Simulation summary

When a (100) slab of Rb2RuCl4Br2 [I4/mmm, no. 139] (10.7 Å thin film) is calculated with HSE06, the net moment is 0.22 μB per atom. When Mo-site In (In(Mo)) in Chevrel-phase Mo3S4 (site fraction 1/12) is calculated with r2SCAN+rVV10, the calculated gap between filled and empty levels is 0.000 eV. When a neutral Cs vacancy (V(Cs)) in cesium lead iodide (CsPbI3) [Cmcm, no. 63] (supercell size: 30 atoms, reference: pure elements) is calculated with LDA (remark: doubtful: it includes the strain energy of another functional's geometry), the defect formation energy is 4.30 eV. When NbNi3 [P63/mmc, no. 194] is calculated with HSE06, the elastic Debye temperature is 480.7 K.